orthorhombic SiC (space group No. 38), lithium replacing silicon (next to 4 C), at a (001) biaxial strain of +3% (ordered structure's axes), site fraction 1/16
functional: DFT (PBEsol)
lattice constant a: 3.180 Å
lattice constant b: 6.475 Å
lattice constant c: 8.928 Å
mean distance from the doped site to its 4 nearest neighbours: 2.422 Å
change in volume per atom: 1.395 %

ZnZrO3 (space group R3c)
functional: DFT (PBEsol)
lattice constant a: 5.293 Å
lattice constant c: 14.36 Å

orthorhombic ordered In₀.₅Al₀.₅P (space group No. 31)
functional: DFT (PBEsol)
lattice constant a: 4.005 Å
lattice constant b: 8.023 Å
lattice constant c: 5.662 Å
density: 3.719 g/cm³
mean distance to the nearest neighbour: 2.403 Å
mean distance from Al to its 4 nearest neighbours: 2.382 Å

tetragonal ordered Ge₀.₅Si₂.₅N₄ (space group No. 82)
functional: DFT (PBE)
lattice constant a: 6.539 Å
lattice constant c: 6.589 Å

tetragonal Al₂CuPt (space group No. 99)
functional: r2SCAN meta-GGA
lattice constant a: 2.808 Å
lattice constant c: 7.239 Å

orthorhombic ZnHg₂Te₃ (space group No. 44)
functional: DFT (PBE)
lattice constant a: 4.585 Å
lattice constant b: 13.76 Å
lattice constant c: 6.510 Å
density: 6.869 g/cm³
mean distance to the nearest neighbour: 2.748 Å
shortest distance between two atoms: 2.677 Å

rhombohedral AlGaAsSb (space group No. 160)
functional: DFT (PBEsol)
lattice constant a: 4.171 Å
lattice constant c: 20.48 Å

rhombohedral ZnIn2S4 (space group R3m)
functional: PBE+D3(BJ)
lattice constant a: 3.883 Å
lattice constant c: 36.50 Å
measured: a = 3.873, c = 37.067 Å (polytype IIIa)

CaZn5 (space group P6/mmm)
functional: DFT (PBEsol)
lattice constant a: 5.293 Å
lattice constant c: 4.145 Å
measured: a = 5.42 Å (hP6)

monoclinic ordered Ge₀.₂₅Si₀.₇₅ (space group No. 8)
functional: r2SCAN meta-GGA
lattice constant a: 13.97 Å
lattice constant b: 3.884 Å
lattice constant c: 6.404 Å
density: 3.023 g/cm³
mean distance to the nearest neighbour: 2.352 Å
β of the conventional cell: 97.29 °

monoclinic Re₄KRbAs₄ (space group No. 12)
functional: DFT-LDA
lattice constant a: 15.10 Å
lattice constant b: 3.952 Å
lattice constant c: 7.296 Å
density: 9.123 g/cm³
mean distance to the nearest neighbour: 2.654 Å
β of the conventional cell: 102.1 °

rhombohedral NiCoSi₄ (space group No. 166), ruthenium replacing cobalt, sublattice concentration 1/4
functional: DFT (PBEsol)
lattice constant a: 3.803 Å
lattice constant c: 18.64 Å
mean distance from the doped site to its 8 nearest neighbours: 2.384 Å
change in volume per atom: 2.533 %